Computed values

crystal  symmetry  theory  result
Bi2TaO5  Immm  r²SCAN+rVV10  net magnetic moment μ 0.10 μB per atom
hexagonal Sc3CrC2N2  P63/mmc  DFT (r2SCAN)  cell volume per atom 10.9 Å³ per atom
monoclinic In6As10O23  Cm  r²SCAN+rVV10  heat of formation -1.46 eV atom⁻¹
monoclinic BaVC  Cm  DFT (r2SCAN)  cell volume per atom 26.8 Å³ per atom